When Sr6RhN (space group C2/m) is calculated with r2SCAN+rVV10, the overall nucleus-to-nucleus thickness of the 2D sheet is 3.64 Å, the bulk interlayer spacing is 6.31 Å and the shortest interlayer contact is 4.40 Å.
We ran r2SCAN+rVV10 on La4S3 (space group R-3m) and found that its overall nucleus-to-nucleus thickness of the 2D sheet is 10.10 Å, its relaxation strain of the exfoliated layer is -0.3 %, its bulk interlayer spacing is 13.57 Å and its shortest interlayer contact is 4.15 Å.